Simulation summary

Q: What does r2SCAN meta-GGA give for ZnAuSb in P63mc (-3% biaxial strain in the (0001) plane)?
A: The mean density of states in a window of roughly ±0.2 eV centred on EF is 0.398 states/eV per atom.